{"formula": "trigonal Co6Ge4HfSi2", "sg": "P312", "case": "zinc at the germanium position (Zn_Ge) (site 1 of 3), 1 in 12", "xc": "HSE", "remark": "doubtful: the cells may differ in a second way, such as a distortion that only some of them made, so their differences needn't come from the stated change", "density of states within about 0.4 eV of the Fermi level [states/eV per atom]": 0.286}